| Compound | Symmetry | System | Theory | Remark | Highest zone-center phonon frequency [cm⁻¹] |
|---|---|---|---|---|---|
| AlGa3TiO8 | Cm | under an applied pressure of 5 GPa | PBEsol | without LO-TO splitting | 818 |